DFT results

[PET-MAD-S 1.6 (machine-learned potential)] HfNbAlC (P-3m1): cell volume per atom = 15.4 Å³ per atom